{"compound": "InP", "system": "Ga replacing P, charge +3, spin 1/2, about Cs symmetry, nucleus: In with 3 P at 2.51 to 2.56 Å and 1 Ga at 2.78 Å, 2.78 Å from the atom with the most spin, mean of 2 alike", "method": "PBEsol on HSE06 geometries", "remark": "this charge is never the stable one; the isotropic part lacks core polarization", "isotropic ¹¹⁵In hyperfine coupling a [MHz]": 306, "axial ¹¹⁵In hyperfine coupling b (A∥ = a + 2b) [MHz]": 57.0}
{"compound": "bixbyite In2O3", "space_group": "Ia-3", "system": "Ga on In's site next to Mo on In's site, charge +1, spin 1, on the In site with 6 O at a mean 2.18 Å and the In site with 6 O at a mean 2.19 Å, about C1 symmetry, nucleus: In with 6 O at 2.12 to 2.25 Å, 3.32 Å from the atom with the most spin", "method": "DD-PBE0 on HSE06 geometries", "remark": "the isotropic part lacks core polarization", "isotropic ¹¹⁵In hyperfine coupling a [MHz]": 114, "axial ¹¹⁵In hyperfine coupling b (A∥ = a + 2b) [MHz]": 1.92}